{"compound": "elemental silicon-I", "system": "Ni-Sn pair (Ni_i–Sn_Si), charge +1, spin 1/2, about Cs symmetry, nucleus: Si with 1 Ni at 2.26 Å and 4 Si at 2.34 to 2.47 Å, 2.26 Å from the atom with the most spin", "method": "r2SCAN on HSE06 geometries", "remark": "sensitive to the k-mesh; the isotropic part lacks core polarization", "²⁹Si Fermi contact term [MHz]": -12.2, "anisotropic ²⁹Si hyperfine constant b (A∥ = a + 2b) [MHz]": -7.77}
{"compound": "O grain-boundary diffusion in fcc Au along the Σ5 (310)[001] symmetric tilt boundary", "method": "RPBE", "remark": "the same calculation in r2SCAN missed its lab check", "Arrhenius activation energy for diffusion along [001], including any point-defect formation term [eV]": 0.30, "Arrhenius activation energy for diffusion along [1-30], including any point-defect formation term [eV]": 0.50, "change in diffusion activation energy from bulk to boundary (direction of lowest activation energy) [eV]": -0.26, "ΔQ + E_seg for the direction of lowest activation energy, with ΔQ = Qgb − Q_bulk [eV]": -0.77}
{"compound": "SiH2OC(CH3)(CHC(CH3)(O)) on the (10-11) surface of ruthenium", "method": "r2SCAN+rVV10//rev-vdW-DF2", "remark": "the same calculation in rev-vdW-DF2 missed its lab check; some starts fell apart, so it may be short-lived", "energy of formation from CH4(g), H2O(g), SiH4(g) and H2(g) [eV]": 1.61}
{"compound": "amorphous In-Ga-O with In:Ga = 1:1", "system": "In atom (bonded to 5 O; 3.85 Å from the defect) at interstitial H (charge -1; as H on metal; nearest metals In at 1.8 Å, In at 2.2 Å, In at 2.5 Å, Ga at 3.0 Å and Ga at 3.2 Å)", "method": "r²SCAN", "remark": "such values missed their lab check, which had only other elements; a learned potential made the glass; usually not the lowest form at this charge; the sign means little, as η is near 1", "¹¹⁵In quadrupole coupling C_Q (eQV_zz/h) [MHz]": 96, "asymmetry ηQ of the quadrupole coupling tensor": 0.96}